DFT-r2SCAN predicts that the (1 1 3) Ni3PdB2 surface (Fmm2) (nonmagnetic calculation) has a surface energy of 1.93 J m⁻².
r²SCAN, with faces that a learned potential relaxed and DFT didn't gives Fe2AlB2 (Pbam) a 5 nm particle formation energy from slabs optimized with a machine learning potential rather than DFT of -0.152 eV per atom.
DFT-HSE06 predicts that SbIF2 (Pmn21) has a calculated E_gap of 2.81 eV.
DFT-r2SCAN gives the (3 1 0) Zr21S8 surface (I4/m) a surface energy of 1.57 J m⁻².
DFT-r2SCAN gives TiW7As2 (Pmma) a calculated E_gap of 0.00 eV.
DFT-r2SCAN predicts that CdGa2SiAs4 (I-42m) has an ionisation energy of a hydrogen-like donor of 4.2 meV, an effective donor Bohr radius a_D of 121.0 Å and a static dielectric constant for point-charge screening of 14.2.
r²SCAN+D4 predicts that AlGeTe (R-3m) has a magnetic moment of 0.00 μB/atom.
DFT-r2SCAN predicts that the (1 1 2) Ni3Os2Al6 surface (Immm) (nonmagnetic calculation) has an electron work function of 4.59 eV.
r²SCAN+U+rVV10 predicts that CrRhCl6 (R3) has a magnetic moment of 0.38 μB/atom.
the RPA on formation and cohesion (on r²SCAN's orbitals) predicts that TaN (P-62m) has a formation energy from exact exchange plus RPA correlation (EXX+RPA) of -1.25 eV per atom and a RPA atomization energy per atom of 7.67 eV per atom. In the lab, it shows a cohesive energy of 7.8 eV per atom (hexagonal, atomization enthalpy at 298 K, thermochemical cycle). In the lab, TaN (phase not stated) shows a formation enthalpy of -252 kJ/mol (298 K).
r²SCAN+rVV10 predicts that Na2AgAs (Pnma) has a formation enthalpy of -0.40 eV per atom.
DFT-r2SCAN predicts that Ta4Ru2Rh7Pt7 (P4/mmm) has a theoretical density of 16.90 g cm⁻³, an energy above the convex hull of competing phases of 50 meV atom⁻¹, an energy of cohesion of 6.67 eV per atom and a density of states at the Fermi level of 0.71 per eV per atom.